formula, case, theory, remark, result
"bare CoSi2(111), ending in a Si-Co-Si trilayer", "Cl atom (bonded to Ga, and to Si of the surface; one of 2 alike) of intact adsorbed GaCl3, coverage 0.91 per nm²", r2SCAN+rVV10, "partly dissociated, with a bond stretched by over 18%; at best metastable, as a reacted form is lower", r(Cl-Ga) 2.51 Å; bond length between adsorbate Cl and surface Si 2.23 Å; Δz above the uppermost heavy atom of the adsorbate-free surface 2.2 Å
bare Rh(111), "Cl atom (bonded to Ga) of intact adsorbed GaCl3, coverage 1.01 per nm²", r2SCAN+rVV10, "at best metastable, as a reacted form is lower", r(Cl-Ga) 2.14 Å; Δz above the uppermost heavy atom of the adsorbate-free surface 4.1 Å